{"formula": "triclinic ruthenium tetraphosphide", "xc": "r2SCAN shifted to the HSE06 gap", "long-wavelength index of refraction": 3.68, "clamped-ion dielectric permittivity ε(∞)": 13.6, "refractive index at a wavelength of 589 nm": 4.26, "birefringence Δn at long wavelengths": 0.095, "birefringence at 589 nm": 0.167, "E_onset (direct absorption, α = 1/μm) [eV]": 2.27}
{"formula": "C16H20N2OS", "sg": "P-1", "xc": "r2SCAN+rVV10 shifted to the HSE06 gap", "long-wavelength index of refraction": 1.74, "clamped-ion dielectric permittivity ε(∞)": 3.03, "refractive index at a wavelength of 589 nm": 1.78, "birefringence Δn at long wavelengths": 0.228, "birefringence at 589 nm": 0.260, "Abbe number V_d": 23}
{"formula": "tetragonal MgInCrO₄", "sg": "P4₁22", "xc": "r2SCAN+U shifted to the HSE06 gap", "long-wavelength index of refraction": 1.93, "clamped-ion dielectric permittivity ε(∞)": 3.72, "refractive index at a wavelength of 589 nm": 1.97, "birefringence Δn at long wavelengths": 0.003, "birefringence at 589 nm": 0.003, "Abbe number V_d": 35}
{"formula": "tetragonal LiInBr₄", "sg": "P4̄2c", "xc": "r2SCAN+rVV10 shifted to the HSE06 gap", "long-wavelength index of refraction": 1.83, "clamped-ion dielectric permittivity ε(∞)": 3.35, "refractive index at a wavelength of 589 nm": 1.88, "birefringence Δn at long wavelengths": 0.001, "birefringence at 589 nm": 0.002, "Abbe number V_d": 24}